Simulation summary

| formula | space group | case | functional | remark | result |
|---|---|---|---|---|---|
| K₂NaRhH₆ | P-3m1, trigonal | Ba replacing K, 1/12 substitution | MACE-MPA-0 (machine-learned potential) | - | substitution energy -0.94 eV |
| Au₂Ag₈Zn | - | film, in (001) orientation,, around 12 Å in thickness, indices relative to the ordered structure's axes, outermost Ag exchanged for Mg | r2SCAN meta-GGA | - | average DOS within approximately ±0.2 eV of the Fermi level 0.302 states/eV per atom |
| PtS | P42/m | Cu substituting for Pt (site 2 of 3), 1 in 16 | r2SCAN meta-GGA | - | lattice parameter a 6.453 angstrom; c-axis lattice parameter 6.611 angstrom; avg. dopant–NN distance (4 neighbors) 2.354 angstrom; volumetric strain based on volume per atom 0.013 % |
| Sn₃GeO₈ | Immm, orthorhombic | (010)-oriented surface, 9.9 Å thick film | r2SCAN meta-GGA | - | valence band maximum below the vacuum level 7.44 eV |
| Y₇Pt₃ | P6₃mc, hexagonal | neutral vacancy on the Y sublattice (site 3 of 3), 40-atom supercell | HSE06 hybrid DFT | - | average DOS within approximately ±0.4 eV of the Fermi level 1.007 states/eV per atom |
| TiPtGe₂ | Pmc2₁, orthorhombic | - | DFT (PBEsol) | - | V/N 16.3 A^3/atom |
| FeIn₂Se₄ | I-42m, tetragonal | - | r2SCAN meta-GGA | - | largest atomic spin magnetic moment 3.436 μB; average DOS within approximately ±0.2 eV of the Fermi level 0.084 states/eV per atom; spin polarization P close to the Fermi level -100 % |
| Mg₃Pd₂Ag₃ | P-62m, hexagonal | (10-10)-oriented surface, 12.6 Å thick film | HSE06 hybrid DFT | - | average DOS within approximately ±0.2 eV of the Fermi level 0.268 states/eV per atom |
| TaRh₂Zn | I4/mmm, tetragonal | (100)-oriented surface, 8.1 Å thick film | DFT (PBEsol) | - | average DOS within approximately ±0.2 eV of the Fermi level 0.764 states/eV per atom |
| Li₂OsCl₆ | R-3, rhombohedral | ultrathin sheet, 1-layer-thick film | r2SCAN+rVV10 | - | formation energy -1.27 eV atom⁻¹ |
| TlHfS2Cl | P21/m | - | MACE-MPA-0 (machine-learned potential) | - | V/N 27.1 A^3/atom |
| triclinic CaGe₂O₅ | - | Pt replacing Ca, 1/4 substitution | r2SCAN meta-GGA | - | substitution energy 8.68 eV |
| Pb₄SSeTe₂ | Cm, monoclinic | (010)-oriented surface, 6.6 Å thick film | DFT (PBEsol) | - | mean nearest-neighbour distance 2.807 angstrom; vertical distance between the film's topmost and bottommost nuclei 4.558 angstrom; minimum nearest-neighbour distance 2.518 angstrom |
| Si₂SO₃ | C2, monoclinic | - | DFT (PBEsol) | - | V/N 16.7 A^3/atom |
| Fe2PtPdNi2 | P4/mmm | - | r2SCAN meta-GGA | - | lattice parameter a 2.661 angstrom; c-axis lattice parameter 10.79 angstrom; D_calc 11.54 g/cm^3; mean nearest-neighbour distance 2.546 angstrom; minimum nearest-neighbour distance 2.493 angstrom |
| Sb₂Se₂Te | R3m, rhombohedral | As replacing Se (6-fold site), 1/14 substitution | optB88-vdW | - | substitution energy 1.16 eV |
| Mg₁₉Sn₂In₃ | P1, triclinic | middle dopant–dopant configuration | DFT-LDA | - | average DOS within approximately ±0.4 eV of the Fermi level 0.440 states/eV per atom |
| CdHg₄S₅ | Cm, monoclinic | (010)-oriented surface, 6.2 Å thick film | DFT-LDA | doubtful: it includes the strain energy of another functional's geometry | surface energy γ 0.48 J/m² |
| La3Ta2N6 | - | (101) film, about 12 Å thick, with V for the outermost Ta | PBEsol+DMFT | - | largest paramagnetic-state d-shell local moment at long times 0.256 μB; max. d-shell μ_inst 1.642 μB; mass enhancement factor 1.159 |
| CaY4Pt5 | - | (101) film, about 10 Å thick ({510} on the underlying cubic axes), with Ni for the outermost Pt | r2SCAN meta-GGA | - | average DOS within approximately ±0.2 eV of the Fermi level 0.571 states/eV per atom |
| MnCoAl12 | Amm2 | - | HSE06 hybrid DFT | - | average DOS within approximately ±0.4 eV of the Fermi level 0.257 states/eV per atom |
| NbMoN | P4/nmm | (100) surface, 10.8 Å film | HISS | - | calculated bandgap energy 0.00 eV |
| monazite-type SrSeO₄ | - | Sc replacing Sr, 1/4 substitution | PBEsol+SOC | - | M_tot per cell 1 μB; largest atomic spin magnetic moment 0.282 μB; maximum on-site orbital magnetic moment (absolute value) 0.001 μB |
| PtPdZn₄ | - | film, in (100) orientation,, around 8 Å in thickness, indices relative to the ordered structure's axes, outermost Zn exchanged for Ag | DFT (PBEsol) | - | calculated bandgap energy 0.00 eV |